Computed values

1. Co$_{3}$Ni$_{2}$Si$_{10}$ (space group Immm): DFT-PBE volume per atom 13.0 Å³ per atom
2. SrAuBi (space group P63/mmc), +0.5% biaxial strain in the (10-10) plane: DFT-HSE06 (remark: doubtful: the step to a band edge, which was taken from another method's bands, may not hold here) computed bandgap 0.00 eV
3. CdPbS$_{2}$ (space group P3m1): DFT-PBE (remark: doubtful: the cell is unstable against strain in DFT) C11 51.65 GPa, C12 29.64 GPa, C13 30.06 GPa, C33 57.32 GPa, C44 -9.70 GPa
4. CdI2, sheet: DFT-PBE lowest zone-center optical phonon frequency (negative if imaginary) 45.33 cm⁻¹
5. ordered Ge$_{0.25}$Si$_{0.75}$O$_{2}$ (space group C2/m): PBE0 computed minimum direct band gap 6.335 eV
6. Cr3Si-type V$_{3}$Co, in the V$_{3}$Rh lattice: RPBE (remark: doubtful) near-Fermi-level density of states (DOS, window half-width ≈ 0.2 eV) 0.847 states/eV per atom
7. Fe$_{5}$BiO$_{8}$ (space group R-3m): PBE+U formation energy from the elements -1.56 eV atom⁻¹
8. RbNaS (space group P4/nmm): GW (G₀W₀@PBE) computed minimum direct band gap 4.130 eV
9. ordered Sn$_{0.25}$Si$_{0.75}$ (space group Fmm2), biaxial ε$_{∥}$ = +0.75%, (010) plane: DFT-PBEsol lattice parameter along the a axis 4.052 Å, b-axis length 9.548 Å, c lattice constant 10.24 Å, ρ 3.405 g/cm3, avg. NN distance r$_{NN}$ 2.422 Å, shortest Sn nearest-neighbour distance 2.559 Å
10. SrPb$_{2}$Zr$_{2}$Nb$_{2}$O$_{12}$ (space group R-3m): DFT-PBE reciprocal of the direction-averaged inverse hole effective mass 1.573 m0
11. MoWTe4, sheet: HSE06@PBE E$_{vac}$ − E$_{CBM}$ 3.19 eV
12. Cr$_{6}$RuIrN$_{2}$ (space group P4/mmm), biaxially strained by +3% in the (001) plane, cell otherwise fixed: DFT-PBE avg. NN distance r$_{NN}$ 2.092 Å, shortest Ir nearest-neighbour distance 2.735 Å, largest Ir–ligand distance in the first coordination shell 2.774 Å
13. In$_{4}$GaAlN$_{6}$ (space group Cm), under uniaxial strain of -1% in the [001] direction: revPBE energy relative to the unstrained structure 0.727 meV atom⁻¹, uniaxial tensile stress (negative in compression) -1.584 GPa
14. Co$_{3}$NiSn$_{4}$ (space group R3): DFT-PBEsol volume per atom 15.5 Å³ per atom
15. ZnNi$_{2}$O$_{4}$ (space group Imma), in the ZnV$_{2}$O$_{4}$ lattice: DFT-PBEsol near-Fermi-level density of states (DOS, window half-width ≈ 0.4 eV) 0.611 states/eV per atom, largest atomic spin magnetic moment 0.726 Bohr magnetons
16. ordered Zr$_{0.25}$Ti$_{0.75}$O$_{2}$ (space group Cm), biaxial ε$_{∥}$ = +1.6%, (100) plane: DFT-PBE lattice parameter along the a axis 12.40 Å, b-axis length 3.884 Å, c lattice constant 6.851 Å, ρ 3.830 g/cm3, avg. NN distance r$_{NN}$ 1.891 Å, shortest O nearest-neighbour distance 1.779 Å